Simulation summary

formula, symmetry, case, method, remark, result
free pair of neutral carbon and argon atoms, -, "b = 0 trajectory on the lowest electronic state found, as a function of relative translational energy", scalar-relativistic PBE0, not checked against measurements, distance of closest approach (at 1 eV) 1.719 Å; distance of closest approach (at 3 eV) 1.460 Å; distance of closest approach (at 10 eV) 1.194 Å; distance of closest approach (at 30 eV) 0.974 Å; distance of closest approach (at 100 eV) 0.741 Å; distance of closest approach (at 300 eV) 0.510 Å
non-crystalline In–Ga–Zn oxide with [In]:[Ga]:[Zn] = 5:1:6, -, "O atom (bonded to 2 In and 2 Zn; to 3 In and 1 Zn without the defect; 2.24 Å from the defect) at an O vacancy (charge +2; the missing O was bonded to 2 In and 2 Zn; nearest metals Zn at 2.0 Å, Zn at 2.4 Å, In at 2.4 Å, In at 2.7 Å and Zn at 3.0 Å)", LAK on r2SCAN geometries, such values missed their lab check; a learned potential made the glass, quadrupole coupling C_Q of ¹⁷O 1.71 MHz
InGaZnO4, P2/m, "Sn on Ga's site, Ga and Zn ordered in rows, charge +1, atom: O with 1 Ga at 1.91 Å, 1 Sn at 1.99 Å and 2 Zn at 2.01 to 2.39 Å, 2.0 Å from the defect", r2SCAN ΔSCF, such values missed their lab check, core-level O 1s binding-energy shift (relative to the same site in the perfect crystal) 0.74 eV; core-level O 1s binding-energy shift (relative to the mean over O's sites in the perfect crystal) 1.01 eV; initial-state part of the O 1s shift (relative to the same site in the perfect crystal) 0.80 eV; final-state (screening) part of the O 1s shift (relative to the same site in the perfect crystal) -0.06 eV
AlH(CH₃)₂···HCOOH precursor complex on the gas-phase protolysis pathway to Al(HCOO)(CH₃)₂ + H₂, -, singlet state, ωB97M-V//ωB97X-D3(BJ), not checked against measurements, enthalpy at 298 K relative to the separated reactants -103.3 kJ/mol
an adatom of Ti on free-standing monolayer SnS (puckered), -, -, HSE06 hybrid DFT, the same atoms are lower as another defect; depends on the cell's size; not checked against measurements, formation energy when neutral (from hcp Ti) 1.55 eV
reaction of adsorbed HI with adsorbed O to form adsorbed OH and adsorbed I on rhodium (111), -, -, harmonic transition-state theory on rev-vdW-DF2, this method missed its lab check on barriers, "log10 of the backward rate constant in s⁻¹ (300 °C, per site at unit coverages) -0.7"
wurtzite GaN, "P6₃mc, no. 186", "strontium replacing gallium, spin-polarized, total moment 2 μB at charge state +1 and 1 μB at charge state 0", DD-r2SCAN, "the carrier changes its orbital on the way; such barriers missed their lab check, and real ones can be far lower", Marcus capture barrier (hole capture at charge 0) 0.00 eV
bixbyite In₂O₃, -, "phosphorus replacing oxygen, spin-polarized, total moment 1 μB at charge state +4 and 0 μB at charge state +3", r2SCAN meta-GGA, it has rearranged away from the named sites; one charge is never the lowest (negative U); this method missed its lab check, transition level above valence band (+4/+3) 0.70 eV; transition level below conduction band (+4/+3) 0.97 eV
OAc⁻ formation from SiCl₃(OAc) by gas-phase DEA with loss of neutral SiCl₃, -, -, PBE0-D3(BJ)//ωB97X-D3(BJ), not checked against measurements, thermochemical threshold energy at 0 K 1.63 eV
"Mo(110), with half a layer of O in threefold hollows (2×1)", -, "surface Mo atom (bonded to 2 H, O and 10 Mo, and to B of the adsorbate; 1.1 Å below the adsorbate-free surface's top heavy atom) beside reacted B2H6 (split into B2H5 (on Mo and O) and H (on Mo)), coverage 0.89 per nm²", PBEsol ΔSCF on r2SCAN+rVV10 geometries, "its lab check passed, but had no case like this; other products may be lower", "core-level Mo 3d5/2 binding energy (from the Fermi level, calibrated to one measured line) 227.98 eV; core-level Mo 3d5/2 binding-energy shift (relative to the substrate's own line) 0.08 eV"
Au, "Fm3̄m, no. 225", "free-standing [110] nanowire (d = 0.48 nm), temperature 300 K, axial current flow, 3 atoms in the 1D unit cell", PBEsol on rescaled r2SCAN geometries, not checked against measurements, ballistic conductance 3.00 G₀; ballistic conductance per cross-sectional area 1.32 ×10¹⁵ S/m²; ratio to the bulk's ballistic conductance per area 1.43; ratio to the bulk's conductivity (at the same constant relaxation time) 1.20
the gas-phase reaction AlH3 → AlH2 + H, -, -, a collision-limit estimate on CCSD(T)//PBE0-D3(BJ), not checked against measurements, log10 of an upper bound on the high-pressure rate constant in s⁻¹ (200 °C) -22.2; log10 of an upper bound on the high-pressure rate constant in s⁻¹ (300 °C) -15.4; log10 of an upper bound on the high-pressure rate constant in s⁻¹ (400 °C) -10.5